DFT results

transition-state theory on rev-vdW-DF2//r2SCAN+rVV10 run on amorphous Al2O3 film surface with an areal OH density of 7.2/nm², reaction O-[C2H5]* + MoCl5 → O-MoCl4* + [C2H5]Cl at a full inhibitor layer of iodoethane (bound by EtI + H* → C2H5* + HI; 4.5 per nm²), less one molecule per cell,, 1.11 nm² surface unit cell, gas-phase pressure of 10 Pa (remark: not checked against measurements; one patch of a glass that a learned potential made; the slab has a lower form; with estimated vibrations) finished: log10 of the site-normalised net rate (s⁻¹) at 250 °C, parallel reactions not considered = -7.3, log10 of the site-normalised net rate (s⁻¹) at 400 °C, parallel reactions not considered = -5.8, log10 of the site-normalised net rate (s⁻¹) at 550 °C, parallel reactions not considered = -4.8
transition-state theory on r2SCAN+rVV10 run on clean (110) surface of tungsten, reaction Ru(tmm)(CO)3 → C7H5O3Ru* + H* (by C-H scission; Ru(tmm)(CO)3 = tricarbonyl(trimethylenemethane)ruthenium) at a full inhibitor layer of ethanol (bound by EtOH → C2H5O* + ½ H2; 6.7 per nm²), 1.48 nm² surface unit cell, gas-phase pressure of 10 Pa (remark: not checked against measurements; from a constrained structure, not a true saddle; the inhibitors move aside, over an unknown barrier; the top may be a constrained point on the way into the layer; with estimated vibrations) finished: log10 of the site-normalised net rate (s⁻¹) at 150 °C, parallel reactions not considered = -41.6, log10 of the site-normalised net rate (s⁻¹) at 250 °C, parallel reactions not considered = -34.4, log10 of the site-normalised net rate (s⁻¹) at 350 °C, parallel reactions not considered = -29.5
CCSD(T)//ωB97X-D3(BJ) run on gaseous SiF3(OiPr), name: trifluoro(isopropoxy)silane (remark: not checked against measurements; the ion is at best metastable) finished: negative-ion vertical detachment energy = 1.88 eV
r2SCAN+SOC + Boltzmann transport with a constant mean free path run on purple gold (AuAl2), after r2SCAN structural relaxation (remark: not checked against measurements) finished: three-axis average of the transverse orbital MR at a field-mean free path product of 100 T nm = 0.41 %, three-axis average of the transverse orbital MR at a field-mean free path product of 1000 T nm = 18 %, longitudinal orbital magnetoresistance Δρ/ρ at Bℓ = 100 T nm, averaged over three axes = 0.36 %, longitudinal orbital magnetoresistance Δρ/ρ at Bℓ = 1000 T nm, averaged over three axes = 12 %
r2SCAN+rVV10 on rescaled PBEsol geometries run on Si2 W1, (2 2 -1)-oriented surface, C11b structure, unreconstructed, vicinal to (110), third lowest-energy edge termination in PBEsol at midway chemical potentials, whose least coordinated atom is W with 5 neighbours, with 1 fewer Si atom per period than the crystal and its terraces would have (remark: not checked against measurements) finished: vacuum work function = 4.09 eV
scalar-relativistic CCSD(T) run on isolated neutral Sc–Ta atom pair, lowest-energy state found, classical scattering from the repulsive branch, as a function of c.m. collision energy (remark: not checked against measurements; less sure, as one determinant describes the pair poorly) finished: diffusion cross section at 100 eV = 4.12 Å², diffusion cross section at 300 eV = 2.61 Å², diffusion cross section at 1000 eV = 1.45 Å², diffusion cross section at 3000 eV = 0.770 Å²
r2SCAN+rVV10 run on polar Pca2₁ phase of ZrO2 with 12.5 cat.% In and 12.5 cat.% Ta, zero external stress, single Zr24In4Ta4O64 SQS cell, concerted ferroelectric switching by O migration across the cation layers via Pbcm finished: V/N_cation at the transition state = 32.96 Å³, calculated electronic band gap (at the transition state) = 4.08 eV
r²SCAN run on amorphous multicomponent oxide with In, Ga and Zn cations in a mole ratio of 1:4:1, O atom (bonded to 2 Ga and 1 Zn; 3.91 Å from the defect) at an O vacancy holding one H (charge -1; as H on metal; the missing O was bonded to 1 In and 2 Ga; nearest metals Ga at 1.4 Å, In at 1.9 Å, Ga at 2.1 Å, In at 3.4 Å and Ga at 3.5 Å) (remark: such values missed their lab check; a learned potential made the glass; metals trap two of the electrons, and in HSE06 such forms are almost never as stable as charge +1) finished: NQCC C_Q for ¹⁷O = 4.55 MHz, EFG tensor asymmetry = 0.43
PBEsol run on hydroxyl-terminated monoclinic HfO2(-111) with 2.3 terminal and 2.3 bridged OH per nm², band of the symmetric C-H stretch of CH3 bonded to Si (3 modes per cell) at the reacting site after the step O-H* + SiMe3(NMe2) → O-SiMe3* + HNMe2, cell area 1.3 nm² (remark: the product may have lower forms) finished: bond length averaged over the stretching bonds = 1.105 Å
HSE06 run on diamond cubic Si (space group Fd-3m), C on Si's site next to Zn on Si's site, charge -1, spin 1/2, about Cs symmetry, nucleus: Si with 4 Si at 2.35 to 2.36 Å, 3.88 Å from the atom with the most spin, mean of 2 alike finished: spin-up minus spin-down electron count in the atom's Voronoi cell = 0.017 electrons, s contribution to the site's PAW-sphere spin magnetisation = 0.001 electrons, integrated p spin density inside the atomic PAW sphere = 0.007 electrons
r2SCAN+rVV10 run on OH-terminated a-SiO2, 4.1 OH/nm², etch step (*O)3SiF + H2O(g) → (*O)2SiF(OH) + *OH (H2O breaking the Si-O back bond), site with one Si atom initially bonded to one F (1.58 Å) and three O (1.60, 1.61, 1.64 Å), 1.45 nm² surface cell (remark: one patch of a glass that a learned potential made; one site of one small amorphous model; the reference surface relaxed to a lower form; the surface is metastable, as it has a lower form) finished: transition-state Bader charge of the reacting Si atom = 3.35 e, transition-state Bader charge of the reacting H atom = 0.66 e
r2SCAN+rVV10 run on bare Ru(0001), reaction AlCl3 → AlCl2* + Cl* at a full inhibitor layer of aniline (bound by aniline → C6H6N* + ½ H2; 1.9 per nm²), less one molecule per cell,, 1.57 nm² cell finished: d(Al–Cl) of the reacting pair at the TS = 2.47 Å, d(Al–Ru) of the reacting pair at the TS = 4.10 Å, d(Cl–Ru) of the reacting pair at the TS = 3.35 Å
binary-encounter-Bethe (BEB) theory on Hartree-Fock orbitals with an ωB97M-V threshold run on gaseous Nb(OMe)3, name: trimethoxoniobium (remark: not checked against measurements; Hartree-Fock's electronic state may differ from DFT's) finished: total electron impact ionisation cross-section at 50 eV = 17.0 Å², total electron impact ionisation cross-section at 70 eV = 18.3 Å², total electron impact ionisation cross-section at 100 eV = 18.1 Å², total electron impact ionisation cross-section at 200 eV = 14.8 Å², total electron impact ionisation cross-section at 500 eV = 8.88 Å², total electron impact ionisation cross-section at 1000 eV = 5.43 Å²
optB88-vdW//rev-vdW-DF2 run on surface dissociation step AlI3* + * → AlI2* + I* on Al/Sc-terminated Al3Sc(111) (remark: this method puts whole depositions too far uphill) finished: reaction energy relative to isolated adsorbed species, without coadsorbate interactions = -0.05 eV
DD-PBE0 on HSE06 geometries run on beta-Ga2O3 (space group C2/m), N on O's site next to interstitial H, charge +1, spin 1/2, on the O site with 3 Ga at a mean 1.87 Å, about C1 symmetry, nucleus: Ga with 3 O at 1.80 to 1.94 Å and 1 N at 1.87 Å, 1.87 Å from the atom with the most spin (remark: this charge is never the stable one) finished: ⁶⁹Ga quadrupole coupling constant = 43.4 MHz, spin-up minus spin-down electron count in the atom's Voronoi cell = -0.001 electrons
r²SCAN run on alpha-Ge, (As_Ge + H_i) complex, defect charge 0, lattice constants taken from experiment (remark: such values missed their lab check; one k-point can split like atoms by about 0.3 eV) finished: initial-state Ge 2p core-level binding energy shift relative to the pristine crystal for an atom 0.7 Å from the defect center = -0.47 eV, initial-state Ge 2p core-level binding-energy shift relative to the perfect crystal, averaged over 3 atoms 2.6 Å from the defect center = -0.14 eV, mean Ge 2p BE shift vs. defect-free bulk in the initial-state approximation (3 atoms 4.0 Å from the defect centre, lower-valued of 2 groups at this distance) = -0.11 eV, mean Ge 2p BE shift vs. defect-free bulk in the initial-state approximation (3 atoms 4.0 Å from the defect centre, higher-valued of 2 groups at this distance) = 0.22 eV, mean Ge 2p BE shift vs. defect-free bulk in the initial-state approximation (3 atoms 4.7 Å from the defect centre, lower-valued of 2 groups at this distance) = -0.03 eV, initial-state Ge 2p core-level shift (CLS, binding-energy scale) from pristine bulk for one atom in the shell 4.7 Å from the defect center, higher in value of the shell's 2 site classes = 0.04 eV
PBEsol + Landauer transport run on the asymmetric 44.4° grain boundary (1 -11 5)/(-1 -1 1) (Σ21) in CsCl-type RhAl (remark: the same calculation in r2SCAN missed its lab check on pure metals' clean boundaries; may not be converged) finished: specific resistance (resistance × area) = 3.41 fΩ m², electron reflection coefficient R (mean), (1 -11 5) side incidence = 60.9 %, electron reflection coefficient R (mean), (-1 -1 1) side incidence = 58.8 %, ballistic Landauer conductance per unit area = 0.1754 ×10¹⁵ S/m²
LAK on r2SCAN geometries run on amorphous multicomponent oxide with In, Ga and Zn cations in a mole ratio of 1:1:4, Zn atom (with a share of the trapped electrons; neighbours O at 1.96, 2.05 and 2.18 Å; nearest metal Zn at 2.57 Å; 1.5 Å from the defect) at an O vacancy (charge 0; the missing O was bonded to 1 In and 3 Zn; nearest metals Zn at 1.5 Å, Zn at 1.7 Å, In at 1.9 Å, Zn at 2.5 Å and Zn at 3.6 Å) (remark: such values missed their lab check; a learned potential made the glass) finished: ⁶⁷Zn quadrupole coupling constant (C_Q) = 29.2 MHz, EFG tensor asymmetry = 0.59
r2SCAN+rVV10 run on bare a-InGaZnO4 surface, Al atom (in C4H10Al; bonded to 2 C, and to 2 O of the surface) of reacted AlEt3 (split into C4H10Al (on O) and C2H5 (on Ga)), adsorbate coverage of 0.86 per nm² (remark: one small patch, and a learned potential made the glass; other products may be lower) finished: smallest bonded Al–C distance = 1.97 Å, largest bonded Al–C distance = 1.99 Å, shortest Al–O bond length to the surface = 1.76 Å, maximum Al–O bond distance to the substrate = 1.87 Å, Δz above the uppermost heavy atom of the adsorbate-free surface = -0.1 Å
LAK on r2SCAN geometries run on amorphous multicomponent oxide with In, Ga and Zn cations in a mole ratio of 3:1:2, In atom (bonded to 5 O; 3.56 Å from the defect) at an O vacancy (charge +2; the missing O was bonded to 1 In, 1 Ga and 2 Zn; nearest metals Zn at 2.0 Å, Zn at 2.3 Å, In at 2.6 Å, Ga at 2.6 Å and In at 3.3 Å) (remark: such values missed their lab check, which had only other elements; a learned potential made the glass) finished: C_Q (e²qQ/h) of ¹¹⁵In = 196 MHz
ωB97M-V//ωB97X-D3(BJ) run on gas-phase dissociation BH(NMe2)2⁺ → B(NMe2)2⁺ + H (remark: not checked against measurements) finished: dissociation energy D_0 = 1.66 eV
transition-state theory with Eckart tunneling on ωB97M-V//ωB97X-D3(BJ) run on metathesis reaction SiHCl3 + BCl3 → SiCl4 + BHCl2 in the gas phase (remark: not checked against measurements) finished: log10 of the per-collision reaction probability at 100 °C in the high-pressure limit = -21.8, log10 of the per-collision reaction probability at 200 °C in the high-pressure limit = -18.3, log10 of the per-collision reaction probability at 300 °C in the high-pressure limit = -16.0, log10 of the per-collision reaction probability at 400 °C in the high-pressure limit = -14.4
harmonic transition-state theory on RPBE//rev-vdW-DF2 run on dissociation step *CCCHCO → *CHCC + *CO on the (0001) facet of Co finished: decadic logarithm of the forward rate coefficient in s⁻¹ at 200 °C = 10.5, decadic logarithm of the forward rate coefficient in s⁻¹ at 300 °C = 11.0, decadic logarithm of the forward rate coefficient in s⁻¹ at 400 °C = 11.5, log10 of the backward rate constant in site⁻¹ s⁻¹ at 300 °C and unit coverages = 5.9
scalar-relativistic MP2 run on an isolated pair of neutral B and Au atoms, lowest electronic state found, head-on collision, by centre-of-mass energy (remark: not checked against measurements) finished: distance of closest approach at 1 eV = 1.404 Å, distance of closest approach at 3 eV = 1.351 Å, distance of closest approach at 10 eV = 1.231 Å, distance of closest approach at 30 eV = 1.059 Å, distance of closest approach at 100 eV = 0.838 Å, distance of closest approach at 300 eV = 0.635 Å